DFT results

| formula | space group | system | functional | result |
|---|---|---|---|---|
| tetragonal YZn2Ga2 | P4/nmm, No. 129 | neutral antisite Ga on the Zn sublattice (Ga_Zn) (4-fold site), 30-atom supercell | HSE06 | DOS within ~0.4 eV of E_F 0.199 states/eV per atom |
| face-centered cubic metallic rhodium | - | Sn on a lattice site (Sn_Rh), substitution level 1/27 | AM05 | DOS within ~0.4 eV of E_F 1.442 states/eV per atom |
| cubic Y3Ni6Al2 | Im-3m, No. 229 | - | HSE06 | DOS within ~0.4 eV of E_F 0.422 states/eV per atom |
| tetragonal CoNi2Zn | I4/mmm, No. 139 | - | N12 | DOS within ~0.4 eV of E_F 1.163 states/eV per atom; spin polarisation in the vicinity of the Fermi level -52.90 %; highest spin magnetic moment among all atomic sites 1.324 μB |
| trigonal Ba3SrMg8 | P3m1, No. 156 | neutral antisite Sr on the Ba sublattice (Sr_Ba) (next to 1 Ba, 12 Mg and 3 Sr), 36-atom supercell | HISS | DOS within ~0.4 eV of E_F 0.654 states/eV per atom |
| orthorhombic Ir2NiCu2Al5 | Amm2, No. 38 | Si incorporated on the Al sublattice (Si_Al) (next to 6 Al, 6 Cu and 2 Ni), substitution level 1/20 | TM | DOS within ~0.4 eV of E_F 0.303 states/eV per atom |
| tetragonal PtPd9Bi2 | P4/mmm, No. 123 | Ni incorporated on the Pd sublattice (Ni_Pd) (site 2 of 4), substitution level 1/18 | HSE06 | DOS within ~0.4 eV of E_F 0.543 states/eV per atom |
| trigonal ScPdSi | P31m, No. 157 | neutral Pd monovacancy (V_Pd), 27-atom supercell | r²SCAN+SOC | DOS within ~0.4 eV of E_F 0.503 states/eV per atom |
| Ti5Se4 | I4/m | Cr substituting for Ti (7-fold site), 1 in 15 | r2SCAN | DOS within ~0.4 eV of E_F 0.678 states/eV per atom |
| cubic Cr3Ge | Pm-3n, No. 223 | - | HSE06 | DOS within ~0.4 eV of E_F 0.514 states/eV per atom |
| monoclinic IrNiCu2Ag3 | Cm, No. 8 | - | PBEsol | DOS within ~0.4 eV of E_F 0.786 states/eV per atom; ΔE_mix vs. Cm IrNiCu5 and Cm IrNiAg5 60.65 meV/atom |
| trigonal ZnC | P-3m1, No. 164 | - | r²SCAN+D3(BJ) | DOS within ~0.4 eV of E_F 0.128 states/eV per atom |